low-density a-InGaZnO<sub>4</sub> model with ρ = 5.53 g·cm⁻³, In atom (neighbours O at 2.12, 2.17, 2.19, 2.24, 2.24 and 2.25 Å; nearest metal In at 3.19 Å; 2.73 Å from the defect) at interstitial H (charge +1; as a hydroxyl; nearest metals In at 2.7 Å, In at 2.7 Å, Ga at 2.9 Å, In at 3.6 Å and Ga at 4.0 Å) by HSE06 ΔSCF on r2SCAN geometries (remark: not checked against measurements; a learned potential made the glass; without the cell's charged background, about 0.2 eV higher per unit of positive charge) -> In 3d core-level binding energy shift relative to the In average in the defect-free film 0.13 eV